DFT results

rev-vdW-DF2 gives the dissociation of SiCl4* into SiCl3* and Cl* on the Si-terminated C54 TiSi2(111) surface precovered with 5.9 I atoms/nm² (slab area 1.36 × 10⁻¹⁴ cm² per cell) (remark: the layer has a lower arrangement that the search missed; the barrier may be too high, as the path starts above the reactants' lowest state; the layer rearranges into a higher form than its reference, and a lower one may exist; DFT didn't follow the whole path) a d_TS(Si-Cl), breaking bond of 2.43 Å, a ν_imag of the transition state (magnitude, slab frozen) of 81 cm⁻¹, a transition-state net Bader charge of the adsorbate of -0.59 e and a ZPE correction to E_a,fwd of -0.03 eV.

rev-vdW-DF2 predicts that the SiHCl3* → SiHCl2* + Cl* step on Si-terminated t-WSi2(112) at a N(CH3)2 precoverage of 4.0 nm⁻² (slab area 1.24 × 10⁻¹⁴ cm² per cell) (remark: the barrier may be too low, as DFT didn't follow the whole path) has a d_TS(Si-Cl), breaking bond of 2.74 Å, a ν_imag of the transition state (magnitude, slab frozen) of 158 cm⁻¹, a transition-state net Bader charge of the adsorbate of -0.68 e and a ZPE correction to E_a,fwd of -0.07 eV.

rev-vdW-DF2 gives the reaction SiCl2F2* → SiClF2* + Cl* on Si-terminated Mo5Si3(110) a d_TS(Si-Cl), breaking bond of 2.18 Å, a ν_imag of the transition state (magnitude, slab frozen) of 81 cm⁻¹, a transition-state net Bader charge of the adsorbate of -0.25 e and a ZPE correction to E_a,fwd of -0.02 eV.

rev-vdW-DF2 gives the elementary step SiH2Cl2* → SiH2Cl* + Cl* on CoSi(100) (Co/Si termination) precovered with 1.9 ethylcyclopentadienyl (EtCp) per nm² (slab area 1.56 × 10⁻¹⁴ cm² per cell) (remark: the barrier may be too high, as the path starts above the reactants' lowest state) a d_TS(Si-Cl), breaking bond of 2.80 Å, a ν_imag of the transition state (magnitude, slab frozen) of 24 cm⁻¹, a transition-state net Bader charge of the adsorbate of -0.54 e and a ZPE correction to E_a,fwd of -0.02 eV.

rev-vdW-DF2 predicts that the SiH2Cl–Cl bond-breaking step SiH2Cl2* → SiH2Cl* + Cl* on Ni-terminated δ-Ni2Si(100) (b < a < c) with 13.4 Si nm⁻² preadsorbed (slab area 1.05 × 10⁻¹⁴ cm² per cell) (remark: the surface itself rearranges) has a d_TS(Si-Cl), breaking bond of 2.17 Å, a ν_imag of the transition state (magnitude, slab frozen) of 81 cm⁻¹, a transition-state net Bader charge of the adsorbate of -0.25 e and a ZPE correction to E_a,fwd of -0.02 eV.